AlBN₂ (P3m1)
functional: PET-MAD-S 1.6 (machine-learned potential)
lowest Γ-point phonon frequency excluding acoustic modes (imaginary reported as negative): 318.3 cm-1

CdH₂O₂, isolated sheet
functional: GGA-PBEsol
lowest Γ-point phonon frequency excluding acoustic modes (imaginary reported as negative): 216.9 cm-1